{"formula": "Ruddlesden–Popper Na2Eu2Ti3O10", "xc": "DFT-r2SCAN", "volume per atom [Å3/atom]": 12.1}
{"formula": "orthorhombic molybdenum ditelluride", "measured": "MoTe2 (P63/mmc): cohesive energy = 4.05 eV per atom (heats of formation); MoTe2 (hexagonal, P63/mmc): density = 7.7 g/cm³ (298 K)", "xc": "r²SCAN+rVV10", "crystal density [g/cm3]": 7.46, "E_hull (compound itself excluded from the hull) [meV/atom]": 15, "atomization energy per atom [eV/atom]": 3.96, "N(EF) [per eV per atom]": 0.22}
{"formula": "Ni2Pd4CuZn", "sg": "P4/mmm", "xc": "DFT-r2SCAN", "heat of formation [eV/atom]": -0.16}
{"formula": "tetragonal FeNi2Zn", "sg": "I4/mmm", "xc": "DFT-r2SCAN", "maximum magnetic moment on an individual atom [μB]": 3.11, "Js [T]": 1.05, "magnitude of the spin polarisation P at the Fermi energy [%]": 5, "energy advantage of parallel spin alignment over the best alternative arrangement [meV per magnetic atom]": 70}
{"formula": "trigonal La3Ni10H17", "sg": "P-31m", "xc": "DFT-r2SCAN", "net spin moment [μB per atom]": 0.00}
{"formula": "CsCr3O8", "sg": "P-3m1", "xc": "PET-OMat, harmonic, on a structure that the potential relaxed and DFT didn't", "lowest Γ-point optical phonon frequency from a machine-learned potential (negative if imaginary) [cm⁻¹]": -98, "ω_max(Γ) (MLIP, no LO-TO splitting) [cm⁻¹]": 988, "lowest vibrational wavenumber among modes that double the unit cell (machine-learned force field, negative when imaginary) [cm⁻¹]": -98, "imaginary soft-mode frequency from an ML potential (most negative value, 0 if none) [cm⁻¹]": -98, "upper limit of the phonon spectrum predicted by an ML potential [cm⁻¹]": 1007}
{"formula": "FeAsS", "sg": "P21/c", "measured": "band gap = 0.78 eV", "xc": "DFT-HSE06", "calculated Eg (direct) [eV]": 1.65}
{"formula": "orthorhombic Ta8Os3B6", "sg": "Cmmm", "xc": "DFT-PBE", "heat of formation [eV/atom]": -0.62}
{"formula": "monoclinic CaBiF7", "sg": "P21/m", "xc": "DFT-r2SCAN", "volume per atom [Å3/atom]": 15.8}
{"formula": "monoclinic C6HO6N3Br2", "sg": "C2", "xc": "r²SCAN+D4", "heat of formation [eV/atom]": 0.00}
{"formula": "cubic Cr2TiO4", "sg": "Fd-3m", "xc": "r²SCAN+U", "maximum magnetic moment on an individual atom [μB]": 2.64, "Js [T]": 1.21, "energy advantage of parallel spin alignment over the best alternative arrangement [meV per magnetic atom]": 22}
{"formula": "monoclinic Zn3Ta2O8", "sg": "C2/c", "xc": "DFT-r2SCAN", "r2SCAN high-frequency relative permittivity": 4.16}
{"formula": "Tl2SrO4", "sg": "Pnma", "xc": "DFT-r2SCAN", "net spin moment [μB per atom]": 0.00}
{"formula": "K2MgSn", "sg": "Cmcm", "xc": "DFT-HSE06", "calculated Eg (direct) [eV]": 0.77}
{"formula": "tetragonal Mn2TlAsTe", "sg": "P4mm", "xc": "DFT-r2SCAN", "maximum magnetic moment on an individual atom [μB]": 4.02, "Js [T]": 0.00, "energy advantage of parallel spin alignment over the best alternative arrangement [meV per magnetic atom]": -395}
{"formula": "monoclinic HfWO5", "sg": "C2/c", "xc": "DFT-HSE06", "volume per atom [Å3/atom]": 17.3}